DFT results

ScRuGa (P-62m) was studied in r²SCAN, where its average Bader charge of Sc equals 1.57 e, its average Bader charge of Ru equals -1.10 e and its average Bader charge of Ga equals -0.47 e.